DFT results

Task: estimate the SevenNet-l3i5 (machine-learned potential) result for NaLiY2S4 in Cm, monoclinic.
Answer: atomic volume 21.7 Å3/atom

Q: What does DFT-PBEsol give for SiC3 in P-4m2, tetragonal (+4.5% (001) biaxial strain)?
A: The atomic volume is 8.5 Å3/atom.